First-principles data

NbPt12In3 [P4/mmm]
functional: r²SCAN
ratio of absorption cross-section to particle volume for a small sphere suspended in water at wavelengths of 400 to 700 nm: 10 μm²/μm³
ratio of absorption cross-section to particle volume for a small sphere suspended in water at wavelengths of 700 to 1350 nm: 2.7 μm²/μm³